First-principles data

monoclinic V$_{3}$Ni$_{7}$ (C2/m, no. 12) by r2SCAN meta-GGA → volumetric mass density 8.42 g/cm^3, energy above the lowest-energy combination of other phases 58 meV atom⁻¹, E$_{coh}$ 4.83 eV per atom, electronic density of states at the Fermi level N(E$_{F}$) 0.64 per eV per atom
tetragonal CaMnTe$_{2}$ (P$\bar{4}$m2, no. 115) by r2SCAN meta-GGA → volumetric mass density 3.89 g/cm^3, energy above the lowest-energy combination of other phases 188 meV atom⁻¹, E$_{coh}$ 3.54 eV per atom
monoclinic Ag$_{2}$CdSnSe$_{2}$S$_{2}$ (C2, no. 5) by r2SCAN meta-GGA → volumetric mass density 5.29 g/cm^3, energy above the lowest-energy combination of other phases -1 meV atom⁻¹, E$_{coh}$ 3.07 eV per atom
3R-MoTe$_{2}$ (R3m, no. 160) by r2SCAN+rVV10 → volumetric mass density 7.53 g/cm^3, energy above the lowest-energy combination of other phases -75 meV atom⁻¹, E$_{coh}$ 3.97 eV per atom [lab value: MoTe2 (P63/mmc): density = 7780 kg/m³, or 7.78 g/cm³, cohesive energy = 4.05 eV per atom (heats of formation)]
monoclinic Zn$_{2}$Sn$_{2}$Sb$_{3}$As (C2, no. 5) by r2SCAN+rVV10 → volumetric mass density 5.70 g/cm^3, energy above the lowest-energy combination of other phases 11 meV atom⁻¹, E$_{coh}$ 2.83 eV per atom
monoclinic Dy$_{4}$Hg$_{5}$Zn$_{2}$ (P2/m, no. 10) by r2SCAN+rVV10 → volumetric mass density 11.62 g/cm^3, energy above the lowest-energy combination of other phases 73 meV atom⁻¹, electronic density of states at the Fermi level N(E$_{F}$) 0.59 per eV per atom
GaSiO3 (I41/a) by r2SCAN meta-GGA → volumetric mass density 3.18 g/cm^3, energy above the lowest-energy combination of other phases 129 meV atom⁻¹, E$_{coh}$ 5.60 eV per atom
MgGa2Se2S2 (R-3m) by r2SCAN+rVV10 → volumetric mass density 4.07 g/cm^3, energy above the lowest-energy combination of other phases -12 meV atom⁻¹, E$_{coh}$ 3.82 eV per atom
tetragonal Fe$_{4}$Ni$_{5}$ (P4/mmm, no. 123) by r2SCAN meta-GGA → volumetric mass density 8.57 g/cm^3, energy above the lowest-energy combination of other phases 0 meV atom⁻¹, E$_{coh}$ 4.77 eV per atom, electronic density of states at the Fermi level N(E$_{F}$) 0.50 per eV per atom
monoclinic Mg$_{2}$Ru$_{3}$O$_{8}$ (C2/m, no. 12) by r2SCAN meta-GGA → volumetric mass density 5.55 g/cm^3, energy above the lowest-energy combination of other phases 104 meV atom⁻¹, E$_{coh}$ 5.10 eV per atom
rhombohedral Ca$_{2}$Ni$_{7}$ (R$\bar{3}$m, no. 166) by r2SCAN meta-GGA → volumetric mass density 6.51 g/cm^3, energy above the lowest-energy combination of other phases -3 meV atom⁻¹, E$_{coh}$ 4.19 eV per atom, electronic density of states at the Fermi level N(E$_{F}$) 0.72 per eV per atom
cubic Nb$_{2}$Co$_{21}$B$_{6}$ (Fm$\bar{3}$m, no. 225) by r2SCAN meta-GGA → volumetric mass density 8.65 g/cm^3, energy above the lowest-energy combination of other phases 22 meV atom⁻¹, E$_{coh}$ 5.34 eV per atom, electronic density of states at the Fermi level N(E$_{F}$) 0.71 per eV per atom
tetragonal LiScO$_{2}$ (I4$_{1}$/amd, no. 141) by r2SCAN meta-GGA → volumetric mass density 3.44 g/cm^3, energy above the lowest-energy combination of other phases -68 meV atom⁻¹, E$_{coh}$ 6.06 eV per atom
cubic NiInSb (F$\bar{4}$3m, no. 216) by r2SCAN+rVV10 → volumetric mass density 8.26 g/cm^3, energy above the lowest-energy combination of other phases 48 meV atom⁻¹, E$_{coh}$ 3.64 eV per atom, electronic density of states at the Fermi level N(E$_{F}$) 0.34 per eV per atom
tetragonal NaLa$_{5}$Te$_{8}$ (I$\bar{4}$, no. 82) by GGA-PBEsol → volumetric mass density 6.65 g/cm^3
tetragonal CaCuIn$_{5}$ (P4/mmm, no. 123) by r2SCAN meta-GGA → volumetric mass density 6.81 g/cm^3, energy above the lowest-energy combination of other phases 33 meV atom⁻¹, E$_{coh}$ 2.82 eV per atom, electronic density of states at the Fermi level N(E$_{F}$) 0.38 per eV per atom
KNb5Te8 (C2/m) by r2SCAN+rVV10 → volumetric mass density 7.08 g/cm^3, energy above the lowest-energy combination of other phases 46 meV atom⁻¹, E$_{coh}$ 4.52 eV per atom, electronic density of states at the Fermi level N(E$_{F}$) 0.46 per eV per atom
SiTe (Pnma) by r2SCAN meta-GGA → volumetric mass density 4.54 g/cm^3, energy above the lowest-energy combination of other phases 390 meV atom⁻¹, E$_{coh}$ 3.19 eV per atom
TiNbB4 (P6/mmm) by r2SCAN meta-GGA → volumetric mass density 5.75 g/cm^3, energy above the lowest-energy combination of other phases -4 meV atom⁻¹, E$_{coh}$ 6.91 eV per atom, electronic density of states at the Fermi level N(E$_{F}$) 0.23 per eV per atom
hexagonal ScPtSn (P$\bar{6}$2c, no. 190) by r2SCAN meta-GGA → volumetric mass density 10.21 g/cm^3, energy above the lowest-energy combination of other phases 28 meV atom⁻¹, E$_{coh}$ 5.40 eV per atom, electronic density of states at the Fermi level N(E$_{F}$) 0.43 per eV per atom
monoclinic Sc$_{6}$TeSe$_{5}$ (C2/m, no. 12) by r2SCAN meta-GGA → volumetric mass density 5.16 g/cm^3, energy above the lowest-energy combination of other phases 56 meV atom⁻¹, E$_{coh}$ 4.96 eV per atom, electronic density of states at the Fermi level N(E$_{F}$) 0.57 per eV per atom
monoclinic Pt$_{5}$Ge$_{2}$ (C2/c, no. 15) by r2SCAN meta-GGA → volumetric mass density 16.40 g/cm^3, energy above the lowest-energy combination of other phases 3 meV atom⁻¹, E$_{coh}$ 5.53 eV per atom, electronic density of states at the Fermi level N(E$_{F}$) 0.47 per eV per atom
rhombohedral Ge$_{3}$Te$_{4}$ (R$\bar{3}$m, no. 166) by r2SCAN+rVV10 → volumetric mass density 6.35 g/cm^3, energy above the lowest-energy combination of other phases 30 meV atom⁻¹, electronic density of states at the Fermi level N(E$_{F}$) 0.59 per eV per atom
tetragonal Ca$_{2}$MnZn$_{2}$As$_{2}$O$_{2}$ (I4/mmm, no. 139) by r2SCAN meta-GGA → volumetric mass density 5.03 g/cm^3, energy above the lowest-energy combination of other phases 61 meV atom⁻¹, E$_{coh}$ 3.94 eV per atom, electronic density of states at the Fermi level N(E$_{F}$) 0.10 per eV per atom
tetragonal Al$_{2}$SiTe (I$\bar{4}$2d, no. 122) by r2SCAN meta-GGA → volumetric mass density 3.29 g/cm^3, energy above the lowest-energy combination of other phases 37 meV atom⁻¹, E$_{coh}$ 3.73 eV per atom
orthorhombic Pr$_{3}$O$_{4}$Br (Cmcm, no. 63) by r2SCAN+rVV10 → volumetric mass density 5.84 g/cm^3, energy above the lowest-energy combination of other phases 10 meV atom⁻¹
hexagonal Ti$_{5}$ZnGa$_{3}$ (P6$_{3}$/mcm, no. 193) by r2SCAN meta-GGA → volumetric mass density 6.01 g/cm^3, energy above the lowest-energy combination of other phases 15 meV atom⁻¹, E$_{coh}$ 4.17 eV per atom, electronic density of states at the Fermi level N(E$_{F}$) 0.66 per eV per atom
ThCo2Ga3 (P6/mmm) by r2SCAN meta-GGA → volumetric mass density 9.68 g/cm^3, energy above the lowest-energy combination of other phases 40 meV atom⁻¹, E$_{coh}$ 4.38 eV per atom, electronic density of states at the Fermi level N(E$_{F}$) 0.43 per eV per atom
orthorhombic BaGd$_{2}$NiO$_{5}$ (Immm, no. 71) by r2SCAN+U → volumetric mass density 7.73 g/cm^3, energy above the lowest-energy combination of other phases -1 meV atom⁻¹
orthorhombic Li$_{6}$Sr$_{5}$ (Cmmm, no. 65) by GGA-PBEsol → volumetric mass density 2.00 g/cm^3, energy above the lowest-energy combination of other phases 42 meV atom⁻¹, electronic density of states at the Fermi level N(E$_{F}$) 0.74 per eV per atom
orthorhombic Ag$_{2}$HgSiO$_{4}$ (Fmm2, no. 42) by r2SCAN+rVV10 → volumetric mass density 7.48 g/cm^3, energy above the lowest-energy combination of other phases 81 meV atom⁻¹, E$_{coh}$ 4.16 eV per atom
cubic Ti$_{2}$WPd (Fm$\bar{3}$m, no. 225) by r2SCAN meta-GGA → volumetric mass density 10.35 g/cm^3, E$_{coh}$ 5.63 eV per atom, electronic density of states at the Fermi level N(E$_{F}$) 0.36 per eV per atom